Simulation summary

crystal & symmetry & theory & result \\
\hline
Hf$_{4}$NiCu & P4/mmm, tetragonal & r2SCAN meta-GGA & electric field gradient V$_{zz}$ at Ni -1.84 ×10²¹ V/m²; η of the EFG at Ni 0.00; modulus of the nickel nuclear quadrupole coupling e²Qq/h 7.19 MHz; highest ν$_{NQR}$(Ni) 3.60 MHz; electric field gradient V$_{zz}$ at Cu -4.14 ×10²¹ V/m²; η of the EFG at Cu 0.00 \\
KEu(SO4)F & P-1 & r2SCAN meta-GGA & electric field gradient V$_{zz}$ at K 2.07 ×10²¹ V/m²; η of the EFG at K 0.94; modulus of the potassium nuclear quadrupole coupling e²Qq/h 3.02 MHz; highest ν$_{NQR}$(K) 1.72 MHz; electric field gradient V$_{zz}$ at Eu -10.4 ×10²¹ V/m²; η of the EFG at Eu 0.57 \\
NaBa$_{3}$Si$_{23}$ & Pm-3n, cubic & r2SCAN meta-GGA & density of states at the Fermi level 0.37 per eV per atom \\
BeIBr & Ima2, orthorhombic & HSE06 hybrid DFT & calculated E$_{g}$ 5.5 eV \\
Pd$_{12}$ZnBi$_{3}$ & P4/mmm, tetragonal & r2SCAN meta-GGA & number of 4d electrons per palladium atom in filled states 9.4; normalized first moment of the occupied Pd 4d projected density of states about E$_{F}$ -2.85 eV; number of 3d electrons per zinc atom in filled states 10; normalized first moment of the occupied Zn 3d projected density of states about E$_{F}$ -7.08 eV; number of 6s electrons per bismuth atom in filled states 1.7; normalized first moment of the occupied Bi 6s projected density of states about E$_{F}$ -11.47 eV \\
La$_{6}$Ag$_{2}$AuC & P2$_{1}$/c, monoclinic & r2SCAN meta-GGA & number of 5d electrons per lanthanum atom in filled states 2.1; normalized first moment of the occupied La 5d projected density of states about E$_{F}$ -1.54 eV; number of 4f electrons per lanthanum atom in filled states 0.1; normalized first moment of the occupied La 4f projected density of states about E$_{F}$ -1.62 eV; number of 4d electrons per silver atom in filled states 9.7; normalized first moment of the occupied Ag 4d projected density of states about E$_{F}$ -5.15 eV \\
MnFe$_{3}$(PO$_{4}$)$_{4}$ & Pmn2$_{1}$, orthorhombic & r²SCAN+U & N$_{v}$ at 300 K 1.5e+20 per cm³; energy offset ΔE to the next same-spin valence band 0.00 eV; splitting between the highest spin-up and highest spin-down valence states 0.16 eV \\
C18H13Br2Cl & C2 & r²SCAN+rVV10 & effective mass of electrons along the crystallographic b axis 2.4 m₀; electron mass parallel to the c-axis 20 m₀ \\
Y$_{2}$PdCu$_{3}$Ge$_{4}$ & P-4m2, tetragonal & r2SCAN meta-GGA & G 35.6 GPa; Young modulus 96.5 GPa; Poisson's ratio (μ) 0.36; mass per unit volume 7.41 g/cm3; bulk modulus B 112 GPa; A$_{U}$ 0.13 \\
C$_{16}$H$_{9}$ClO$_{4}$ & P-1, triclinic & r²SCAN+rVV10 & ΔH$_{f}$ -0.2 eV atom⁻¹ \\
Sr$_{7}$ZrSi$_{6}$O$_{21}$ & R-3, rhombohedral & r2SCAN meta-GGA & average QTAIM charge of Sr 1.67 e; average QTAIM charge of Zr 2.77 e; average QTAIM charge of Si 3.31 e; average QTAIM charge of O -1.63 e \\
YbAuAs & P6$_{3}$/mmc, hexagonal & r2SCAN meta-GGA & mean atomic volume 22 Å³ per atom \\